First-principles data

| formula | system | functional | remark | result |
|---|---|---|---|---|
| 3C-SiC | La dopant on a Si site (La_Si), in the q = -1 charge state | PBEsol (partly with r2SCAN force constants) + T-matrix | not checked against measurements; the defect's scattering is probably a little low; a charged defect's resonance can depend on the cell's size; from a small supercell, whose images affect the defect strongly | lowest resonant phonon-scattering frequency (sharp or broad, from the scattering phase shifts) 3.0 THz |
| CH₃CHOH adsorbed on the Ru(0001) surface precovered with 4.9 × 10^14 C₂H₅/cm² | slab area 1.02 × 10⁻¹⁴ cm² per cell | rev-vdW-DF2 | the layer has a lower arrangement that the search missed; the search may have missed a lower arrangement of the layer | net Bader charge on the adsorbate -0.28 e; work function change on adsorption -0.25 eV; highest harmonic wavenumber of the adsorbate 3599 cm-1 |
| otherwise H-covered Si(110) | band of the Si-H stretch of SiH bonded to three Si (mixed with the antisymmetric Ge-H stretch of GeH3 bonded to Ge; 2 modes per cell) at the reacting site after the step Ge2H6(g) → GeH3* + GeH3* (at two bonded surface atoms (bare Ge and bare Ge)), 1.3 nm² cell | rev-vdW-DF2 | the product may have lower forms | mean length of the stretching bonds 1.504 Å |
| hydroxylated anatase TiO₂(001) at a terminal OH coverage of 4.7 nm⁻² | C atom (in C8H20N2Ti; bonded to 2 H, N and C; one of 4 alike) of the adsorbed product of the step O-H* + O-Ti(NEt2)3* → (O)2Ti(NEt2)2* + HNEt2 (earlier: Ti(NEt2)4 binds at O-H and loses NEt2 as HNEt2), adsorbate coverage of 0.78 per nm² | r2SCAN on r2SCAN+rVV10 geometries | the real surface's full reconstruction is left out; the product may have lower forms | Bader charge of C (ground state) 0.33 e; Bader charge of C (with the core hole, counting its charge) -0.72 e; adsorbate's gain of Bader electrons with the core hole (which overstates the charge transfer) 0.19; range of the initial-state C 1s shifts over the like atoms (highest less lowest) 0.26 eV |